{"compound": "YLF (LiYF4)", "system": "gap: G0W0", "method": "the Bethe-Salpeter equation (on r2SCAN's bands)", "BSE binding energy of the lowest singlet exciton [eV]": 2.651, "splitting between the lowest singlet and the lowest bright exciton [meV]": 34, "energy of the first non-dark singlet exciton relative to the lowest singlet [meV]": 34, "total oscillator strength of the lowest bright exciton [per nm³]": 0.43, "polarization-maximized oscillator strength of the lowest bright excitonic transition [per nm³]": 0.6, "singlet–triplet exchange splitting of the lowest exciton [meV]": 155.7}